{"formula": "hexagonal ordered Mg0.5Zn1.5Ni", "sg": "P6/mmm", "case": "lattice parameters set to MgPd2Zn3 values", "xc": "r2SCAN", "lowest ω_opt(Γ) (< 0 if imaginary) [cm^-1]": 68.63}
{"formula": "monoclinic Mg2VTaN4", "sg": "P2/m", "xc": "SevenNet-0 (machine-learned potential)", "lowest ω_opt(Γ) (< 0 if imaginary) [cm^-1]": -144.8}